Simulation summary

Compound, Space group, Method, Result
Y2Au3Al4Si2, Cmmm, r2SCAN, Si–Si nearest-neighbor distance 2.40 Å; Au–Si nearest-neighbor distance 2.41 Å; Au–Al nearest-neighbor distance 2.57 Å; Y–Si nearest-neighbor distance 3.07 Å
Ca2Cu4In3, Cmce, r2SCAN, Cu–Cu nearest-neighbor distance 2.62 Å; Cu–In nearest-neighbor distance 2.65 Å; Ca–Cu nearest-neighbor distance 2.88 Å
Co2Ti2Zr, I4/mmm, r2SCAN, Co–Co nearest-neighbor distance 2.16 Å; Ti–Co nearest-neighbor distance 2.41 Å; Zr–Co nearest-neighbor distance 3.07 Å
Zn3Ir3Mg2, Amm2, r2SCAN, Ir–Zn nearest-neighbor distance 2.58 Å; Mg–Zn nearest-neighbor distance 2.62 Å
Pd4EuNa, F-43m, r2SCAN, Pd–Pd nearest-neighbor distance 2.70 Å; Eu–Pd nearest-neighbor distance 3.17 Å; Na–Pd nearest-neighbor distance 3.17 Å
AgSn5Sb4, I4/mmm, r2SCAN+rVV10, Ag–Sn nearest-neighbor distance 2.86 Å; Sn–Sb nearest-neighbor distance 3.02 Å
NpRh2K2S6, C2/m, r2SCAN, Rh–S nearest-neighbor distance 2.41 Å; Np–S nearest-neighbor distance 2.68 Å; K–S nearest-neighbor distance 3.12 Å
Nd2W2O13Te2, P-1, r2SCAN, W–O nearest-neighbor distance 1.75 Å; Te–O nearest-neighbor distance 1.85 Å; Nd–O nearest-neighbor distance 2.36 Å